Simulation summary

compound, case, functional, remark, net s spin on the atom (in its PAW sphere) [electrons], net p spin on the atom (in its PAW sphere) [electrons], net d spin on the atom (in its PAW sphere) [electrons]
amorphous InGaZnO4 of low density (5.24 g/cm³), "In atom (neighbours O at 2.05, 2.07 and 2.14 Å; nearest metal Zn at 3.25 Å; 3.18 Å from the defect) with the most spin in its sphere at an O vacancy holding one H (charge 0; as H on metal; the missing O was bonded to 2 Ga and 2 Zn; nearest metals Ga at 1.7 Å, Zn at 2.5 Å, Ga at 2.9 Å, In at 3.3 Å and Zn at 3.5 Å)", r2SCAN, a learned potential made the glass; this form is never the stable one in HSE06, 0.179, 0.105, -0.002